Simulation summary

We ran rev-vdW-DF2 on O adsorbed on Al/Ru-terminated RuAl(110) (O areal density 1.3 nm⁻², minimum-energy site) and found that its lowest of the three vibrational frequencies of O (host atoms fixed) is 352 1/cm, its vibrational wavenumber of O in the frozen host (intermediate mode of three) is 418 1/cm and its highest of the three O normal-mode frequencies in a rigid host is 497 1/cm. When O(ads) on the Si-terminated (10-12) face of NbSi2 (O adlayer at 9.8 at./nm² (10 at./cell), energetically preferred site of the most weakly held atom, rest of the layer still on the surface) is calculated with rev-vdW-DF2 (remark: the layer reconstructs the surface, and other reconstructions may be lower; metastable, as a structure with one of the layer's atoms under the surface lies lower), the lowest of the three vibrational frequencies of O (host atoms fixed) is 313 1/cm, the vibrational wavenumber of O in the frozen host (intermediate mode of three) is 385 1/cm and the highest of the three O normal-mode frequencies in a rigid host is 601 1/cm. We ran r²SCAN on an additional O atom in a-W50Si20N30 (in one cell, at the most stable site, with nearby atoms Si 1.65, W 2.00, W 2.15 Å away) (remark: a learned potential made the glass) and found that its lowest of the three O vibrational frequencies with host atoms fixed is 315 1/cm, its frequency of the second-lowest of the three oxygen vibrational modes with the host held fixed is 458 1/cm and its highest of the three normal-mode frequencies of oxygen in a rigid host is 755 1/cm. When an additional O atom in a-TaB2 (in one cell, at the highest saddle of the easiest endless path, with nearby atoms B 1.40, Ta 1.99, Ta 2.03 Å away) is calculated with r²SCAN (remark: a learned potential made the glass; no mode is imaginary here, as the unstable one also moves the host), the lowest of the three O vibrational frequencies with host atoms fixed is 56 1/cm, the frequency of the second-lowest of the three oxygen vibrational modes with the host held fixed is 636 1/cm and the highest of the three normal-mode frequencies of oxygen in a rigid host is 771 1/cm. When an additional O atom in a-Ti35Si22N43 (in one cell, at the most stable site, with nearby atoms Si 1.67, Si 1.70, Ti 2.27 Å away) is calculated with r²SCAN (remark: a most stable site has a host atom moved to another place, and a lower one may have been missed; a learned potential made the glass), the lowest of the three O vibrational frequencies with host atoms fixed is 323 1/cm, the frequency of the second-lowest of the three oxygen vibrational modes with the host held fixed is 515 1/cm and the highest of the three normal-mode frequencies of oxygen in a rigid host is 813 1/cm. When atomic oxygen on the (100) surface of ferromagnetic nickel (O areal density 1.8 nm⁻², minimum-energy site) is calculated with rev-vdW-DF2, the lowest of the three vibrational frequencies of O (host atoms fixed) is 331 1/cm, the vibrational wavenumber of O in the frozen host (intermediate mode of three) is 337 1/cm and the highest of the three O normal-mode frequencies in a rigid host is 358 1/cm.